ωB97X-D3(BJ) run on gaseous WPhF5⁻, doublet, anion of: pentafluoro(phenyl)tungsten finished: largest fluorine–tungsten–fluorine bond angle = 179 °